First-principles data

- near-interface Si dangling bond backed by three Si, HfSiO4 on Si(001), 0.6 Å into the Si from interface 1, the upper (001) face of Si against HfSiO4, total charge +1, reaction: Si-H + H on an anion → bare Si + H2: DFT-HSE06 (remark: one path at one site in one model; the H2 is bound to the site; the reactants have a lower arrangement; this method missed its lab check) E_IS − [E(DB⁰) + E(H2, gas) + E(h⁺ at Si VBM)] -0.67 eV